zinc germanium diarsenide (P-4m2) | HSE06 | calculated energy gap 0.20 eV [experimental value: ZnGeAs2 (chalcopyrite, I-42d): band gap 1.15 eV (300 K)]
BaSr6Ca5 (Immm) | r2SCAN | calculated energy gap 0.00 eV
Ag2TiSnS4 (Pmn21) | HSE06 | calculated energy gap 1.85 eV
CsTl2F3 (Pmc21) | HSE06 | calculated energy gap 3.23 eV
BaSrMnTe3 (Cmcm) | HSE06 | calculated energy gap 2.13 eV
C20H20O6 (P-1) | HSE06 | calculated energy gap 4.60 eV
titanium(IV) sulfide (R-3m) | HSE06 | calculated energy gap 0.65 eV [experimental value: TiS2 (C6 (CdI2 type), P-3m1): optical gap 0.7 eV (298 K, near-stoichiometric, slightly Ti-rich)]
Ca8P5H (I-4) | HSE06 | calculated energy gap 2.17 eV
Y6MgTe8 (Fm-3m) | HSE06 | calculated energy gap 0.00 eV
KPuTiO6 (P-31c) | HSE06 | calculated energy gap 3.10 eV
BaCrS3 (Pnma) | HSE06 | calculated energy gap 0.00 eV
LiTiON (Pmmn) | HSE06 | calculated energy gap 2.23 eV
Cs2PtBr4 (P4/mmm) | HSE06 | calculated energy gap 3.06 eV
MnAl6Si4O19 (P21/m) | r2SCAN+U | calculated energy gap 1.67 eV
Sr4Cu2Zn3 (C2/m) | r2SCAN | calculated energy gap 0.00 eV
YbPdO3 (Cmcm) | r2SCAN | calculated energy gap 0.00 eV
NaAu2O4 (I41/a) | r2SCAN | calculated energy gap 0.00 eV
Cs2CeU2Se6 (C2/m) | HSE06 | calculated energy gap 0.58 eV
HgIn4Te2Se (P2/m) | HSE06 | calculated energy gap 0.00 eV
Na2Tl3I3Br2 (I4/mmm) | HSE06 | calculated energy gap 2.92 eV
C9H5BrO2 (P21) | HSE06 | calculated energy gap 3.98 eV
LaPtSbO6 (P312) | HSE06 | calculated energy gap 4.16 eV
SiAs4Te7 (P-3m1) | HSE06 | calculated energy gap 0.33 eV
SmErCr2O8 (F222) | HSE06 (remark: 4f levels left out) | calculated energy gap 1.99 eV